First-principles data

formula, space group, method, result
orthorhombic VPd, Pmma, HSE06 hybrid DFT, lowest ω_opt(Γ) (< 0 if imaginary) -224.3 cm^-1
ZrSnO4, C2/c, DFT (PBEsol), lowest ω_opt(Γ) (< 0 if imaginary) 132.6 cm^-1; average lattice thermal conductivity at 300 K 6.184 W m-1 K-1; directionally averaged lattice thermal conductivity at 300 K without isotope scattering 6.230 W m-1 K-1